Calculated properties

| Compound | System | Theory | Remark | Result |
|---|---|---|---|---|
| initially bare Au(100), after adsorbing 0.7 S per nm² | 1.34 nm² cell | r2SCAN+rVV10 | - | mean Bader charge (added S bonded to 4 Au) -0.37 e; mean S-Au bond length (added S bonded to 4 Au) 2.506 Å |
| Ge(100)-(2×1), with one H on each dimer atom, after adsorbing 0.8 HCl per nm² | 1.28 nm² cell | r2SCAN+rVV10 | a rebuilt layer, which a real surface needn't reach | mean Bader charge (added H bonded to 1 Ge) -0.32 e; mean H-Ge bond length (added H bonded to 1 Ge) 1.537 Å |